With PBEsol+U, we obtain for ScO2 (space group C2/m) a calculated band gap of 3.40 eV.
Calculations on a neutral N vacancy (site 1 of 3) in Sc2C3N6 (space group C2/m) (33-atom cell, from the pure elements) with HSE06 (remark: doubtful: it includes the strain energy of another functional's geometry) yield a defect formation energy of 2.85 eV.
Calculations on Ag incorporated on the Na sublattice (site 1 of 2) in Li2Na2NpO5 (space group Cm) (1 in every 8 substituted) with HSE06 (remark: doubtful) yield a calculated widest gap near the Fermi level of 3.123 eV.
With HSEsol, we obtain for AlBaCu2(10-10) (space group P63/mmc) (7.4 Å slab) a calculated band gap of 0.00 eV.